DFT results

vacant O site in amorphous Al–Sn–Zn oxide (Al:Sn:Zn = 1:2:4) was studied in HSE06 (relaxed in HSE06) (remark: a learned potential made the glass; probably too shallow; leaves out levels buried in the valence band), where its standard deviation over sites of the filled Kohn-Sham defect level (charge 0) equals 0.23 eV. an O vacancy capturing one H in amorphous In-Sn-O (In:Sn = 1:1) was studied in DFT-r2SCAN (remark: a learned potential made the glass; not checked against measurements; leaves out levels buried in the valence band; some of its traps are shallow in r2SCAN, and may ionise in a larger cell), where its standard deviation over sites of the filled Kohn-Sham defect level (charge -1) equals 0.25 eV. Within DFT-HSE06, V_O defect in amorphous In-Mg oxide, In/Mg = 5/1 (remark: a learned potential made the glass; probably too shallow; leaves out levels buried in the valence band; some of its traps are shallow in r2SCAN, and may ionise in a larger cell) is found to have a standard deviation over sites of the filled Kohn-Sham defect level (charge 0) of 0.35 eV. Within HSE06 (relaxed in HSE06), vacant O site in amorphous In–Mg–Zn oxide (In:Mg:Zn = 3:1:2) (remark: a learned potential made the glass; probably too shallow; leaves out levels buried in the valence band; some of its traps are shallow in r2SCAN, and may ionise in a larger cell) is found to have a standard deviation over sites of the filled Kohn-Sham defect level (charge 0) of 0.29 eV. Within DD-PBE0, an O vacancy occupied by a single H atom in amorphous In-Si-Zn-O (In:Si:Zn = 3:1:2) (remark: a learned potential made the glass; not checked against measurements; leaves out levels buried in the valence band; some of its traps are shallow in r2SCAN, and may ionise in a larger cell) is found to have a standard deviation over sites of the filled Kohn-Sham defect level (charge -1) of 0.35 eV. Within DFT-r2SCAN, V_O defect in amorphous In-Y oxide, In/Y = 5/1 (remark: a learned potential made the glass; probably too shallow; leaves out levels buried in the valence band; some of its traps are shallow in r2SCAN, and may ionise in a larger cell) is found to have a standard deviation over sites of the filled Kohn-Sham defect level (charge 0) of 0.23 eV. Within HSE06 (relaxed in HSE06), V_O defect in amorphous In-W oxide, In/W = 5/1 (remark: a learned potential made the glass; probably too shallow; leaves out levels buried in the valence band) is found to have a standard deviation over sites of the filled Kohn-Sham defect level (charge 0) of 0.36 eV. an O vacancy capturing one H in amorphous Sn-Zn-O (Sn:Zn = 2:1) was studied in HSE06 (relaxed in HSE06) (remark: a learned potential made the glass; not checked against measurements; leaves out levels buried in the valence band; some of its traps are shallow in r2SCAN, and may ionise in a larger cell), where its standard deviation over sites of the filled Kohn-Sham defect level (charge -1) equals 0.47 eV.